Compound	System	Functional	Remark	Result
gaseous CF2=CFCH=CH2	name: 1,1,2-trifluoro-1,3-butadiene	binary-encounter-Bethe (BEB) theory on G0W0 levels//ωB97X-D3(BJ)	not checked against measurements	electron-impact ionization rate coefficient (Maxwellian electrons, kT = 2 eV) 1.9e-16 m³/s; electron-impact ionization rate coefficient (Maxwellian electrons, kT = 3 eV) 1.5e-15 m³/s; electron-impact ionization rate coefficient (Maxwellian electrons, kT = 5 eV) 1e-14 m³/s; electron-impact ionization rate coefficient (Maxwellian electrons, kT = 10 eV) 6.2e-14 m³/s
Zn-for-Ru substitution in amorphous Ru50Zr50	mean over sites	RPBE on r2SCAN geometries	not checked against measurements; a learned potential made the glass; sites were chosen for an easy hop of the host's atom	barrier to hop into a neighbouring Ru vacancy 0.90 eV
reaction Cu(P(CH3)3)(Cp)* → Cu(Cp)* + P(CH3)3* on Al-terminated θ-CuAl2(001) precovered with 6.0 C2H5 per nm²	1.83 nm² cell	harmonic transition-state theory on optB88-vdW//rev-vdW-DF2	the same calculation in rev-vdW-DF2 missed its lab check on clean surfaces' barriers; the surface itself rearranges; it may split as it lands; the layer rearranges into a higher form than its reference, and a lower one may exist; the search may have missed a lower arrangement of the layer; getting through the layer probably has a higher barrier; may be too fast, as any rise to the separated fragments isn't counted	log10 of the forward rate constant in s⁻¹ (200 °C) -7.2; log10 of the forward rate constant in s⁻¹ (300 °C) -4.0; log10 of the forward rate constant in s⁻¹ (400 °C) -1.7
bare Co(0001)	C atom (bonded to H, 2 C and Mg; one of 3 alike) of intact adsorbed MgCp2, coverage 1.19 per nm²	r2SCAN ΔSCF on r2SCAN+rVV10 geometries	its lab check passed, but had no case like this; partly dissociated, with a bond stretched by over 18%; at best metastable, as a reacted form is lower	core-level C 1s binding energy (from the Fermi level, calibrated to one measured line) 284.40 eV
α-cristobalite SiO2(101) with 4.9 single silanols per nm²	band of the bend of OH bonded to Si (mixed with the Si-O stretch of OH bonded to Si; bend of CH bonded to two C and Hf; one mode per cell) at the reacting site after the step O-H* + HfCp2Me2 → O-Hf(C5H5)2Me* + CH4, 1.6 nm² cell	rev-vdW-DF2	not checked against measurements; the product may have lower forms	infrared intensity (per cell, field normal to the surface) 130 km/mol
(111) face of bare silver	ordered monolayer of the sulfonic acid C8H18O3S (R-SO3H → RSO3* + ½ H2, R = octyl), 3.97 molecules per nm², 2 per cell	BEEF-vdW on rev-vdW-DF2 geometries	not checked against measurements	reaction energy per molecule (from the uncoated surface and the gas, negative if favourable) -1.09 eV; work function of the uncoated surface 4.67 eV
w-AlN	Zn_Al–Va_Al center, in its lowest form at each charge	HSE06	the spin is unsure; not checked against measurements	lowest principal value of the elastic dipole (positive if it expands the crystal) (charge -1, Fermi level at the valence band top) 4.4 eV; middle principal value of the elastic dipole (positive if it expands the crystal) (charge -1, Fermi level at the valence band top) 14.2 eV; highest principal value of the elastic dipole (positive if it expands the crystal) (charge -1, Fermi level at the valence band top) 14.8 eV
transition state of the gas-phase protolysis Pt(CH3)2CpI + HI → Pt(CH3)CpI2 + CH4	singlet path, step 2 of 2	ωB97X-D3(BJ)	-	magnitude of the imaginary frequency 108 cm-1; Pt-H distance (additional bond between the two reactants) 2.05 Å; Pt-H Mayer bond order (additional bond between the two reactants) 0.18; total Hirshfeld charge on the first reactant's atoms 0.59 e